Computed values

Q: What does DFT-PBE give for the neutral point defect V_Sb (site 2 of 2) in In₃Sb₂As [P2₁] (24 atoms/cell)?
A: The computed ε(lowest unoccupied) − ε(highest occupied) is 0.000 eV.